Simulation summary

AsGe8Sn (space group P-3m1, #164) by r²SCAN+rVV10 → calculated energy gap 0.00 eV
LiN5Sc2Ti2 (space group P-1, #2) by HSE06 → calculated energy gap 1.02 eV
Hf5Ti2N8 (space group C2/m) by r2SCAN → volume 11.6 Å³/atom
Ac2GaN2 (space group Cmcm, #63) by r2SCAN → G-modulus 56 GPa, Young's modulus E 141 GPa
Bi12O28ReRhTa2 (space group P1, #1) by HSE06 → calculated E_g (direct) 2.36 eV, calculated energy gap including spin-orbit interaction 2.19 eV, ρ 9.06 g cm⁻³, decomposition energy ΔE_d (compound minus competing phases) 31 meV/atom
BaPr2Lu2O7 (space group Cmc21), against: Si by G0W0@r²SCAN (remark: 4f levels left out) → calculated G0W0 band gap 6.13 eV
Ge5Sb2Te5 (space group P3m1, #156) by r2SCAN → G-modulus 22 GPa, Young's modulus E 52 GPa
ordered Mg0.5Zn0.5Te (space group I-42d, #122) by a search for surface states (r²SCAN+rVV10) (remark: may differ on a face or cut of like energy) → calculated energy range of the band gap covered by surface states 0.00 eV, calculated extension of filled surface states into the gap from the valence band edge 0.00 eV, calculated band gap narrowing due to unoccupied surface states 0.00 eV
Mn2Ru3Si (space group Immm) by r2SCAN → ΔE_f -0.41 eV per atom
Ru10SrTa19 (space group P4/mmm, #123) by r2SCAN → volume 16.9 Å³/atom
BaN6W4 (space group Pmm2, #25) by r2SCAN → E_surf for the lowest-energy termination of the most easily formed face 0.92 J m-2
GaIn3Se3(311) slab (space group Pnnm, #58) by r²SCAN+rVV10 (remark: perhaps lowered by a distortion) → specific surface energy 0.50 J m-2
CuPS3 (space group P42/mnm, #136) by HSE06 → volume 22.0 Å³/atom
ordered W0.5Mo0.5S2 (space group P-6m2, #187), H_i center by r²SCAN+rVV10, against HSE06's band edges → donor ionisation energy (E_C − E_D) 0.48 eV, depth ΔE of the deepest defect level from the closer of E_c and E_v 0.48 eV, defect formation energy of interstitial hydrogen in the +1 charge state for E_F at the top of the valence band 1.44 eV
Ti2Os3Si (space group Immm) by r2SCAN → decomposition energy ΔE_d (compound minus competing phases) 23 meV/atom, density of states at the Fermi level 0.07 per eV per atom
(VO)2(SO4)2·H2O (space group P-1) by r²SCAN+U+rVV10 → volume 12.3 Å³/atom